Simulation summary

r²SCAN gives monoclinic MoWGe2 in P21, #4 a volume of 15 Å³/atom.
PBEsol+D3(BJ) predicts that orthorhombic B4N3P in Imm2, #44 has a mean electron effective mass of 0.33 m_e.
GGA-PBEsol gives tetragonal SnSi2Ge3 in I-4m2, #119 ((001) in-plane biaxial strain of +0.75%) a volume of 24 Å³/atom.
rigid-ion Morse (force field) gives tetragonal SiGeO4 in I41md, #109 (+1% [001] uniaxial strain) a lowest optical phonon at the zone centre (negative if imaginary) of 195.6 cm⁻¹.
PBE+D3(BJ) predicts that trigonal Al4TeSe2S in P3m1, #156 (keeping the Ga4TeSe2S lattice) has a hole mass (harmonic mean over directions) of 0.322 m_e, a shear modulus (Hill average) of 20.70 GPa, a Young's modulus (Hill average) of 51.70 GPa, an elastic constant C11 of 86.33 GPa and an elastic constant C12 of 23.04 GPa.
PET-MAD-S 1.6 (machine-learned potential) gives Ag2In2SeTe3 in Pm (Pm order with 58% unlike pairs) a bulk modulus of 41 GPa.
GGA-PBEsol gives SnGe2Te3 in P3m1 a shear modulus (Hill average) of 31.22 GPa, a Young's modulus (Hill average) of 75.11 GPa, an elastic constant C11 of 97.08 GPa, an elastic constant C12 of 18.24 GPa and an elastic constant C13 of 26.63 GPa.
r²SCAN gives trigonal InGa5As6 in P3m1, #156 an elastic constant C33 of 157.6 GPa, an elastic constant C44 of 34.55 GPa, a Poisson's ratio (Hill average) of 0.243, a Vickers hardness (empirical estimate) of 6.422 GPa, a longitudinal speed of sound in a polycrystal of 4.847 km/s and a transverse speed of sound in a polycrystal of 2.823 km/s.